First-principles data

r²SCAN-D4//ωB97X-D3(BJ) gives the MoF5···SiCl3 pre-reaction complex for gas-phase abstraction leading to MoF4 + SiCl3F (triplet) (remark: not checked against measurements) an enthalpy minus the summed enthalpies of the isolated reactants, all at 298 K of -26.4 kJ mol⁻¹.
GGA-PBEsol gives the band of the bend of OH bonded to two Hf (one mode per cell) at the reacting site after the step O-MoF5* + H2O → O-MoF4(OH)* + HF (earlier: MoF6 binds at O-H and loses F as HF) on hydroxylated (-111) face of monoclinic-phase HfO2 with singly coordinated OH at 2.3 nm⁻² and bridging OH at 2.3 nm⁻² (1.3 nm² cell) (remark: not checked against measurements; other bonds also changed, which the equation doesn't show; the product may have lower forms) an out-of-plane IR intensity per cell of 5.0 km/mol.